We ran ωB97M-V//ωB97X-D3(BJ) on dissociative electron ionisation of an isolated ReO2F molecule into ReO2⁺, atomic fluorine and 2 outgoing electrons (remark: not checked against measurements; a ground state's spin is unsure) and found that its thermodynamic threshold (T = 0 K) is 15.40 eV.

When the gas-phase dissociative ionization e⁻ + CFClBr2 → CFClBr⁺ + Br + 2 e⁻ is calculated with PBE0-D3(BJ)//ωB97X-D3(BJ), the thermodynamic threshold (T = 0 K) is 10.55 eV.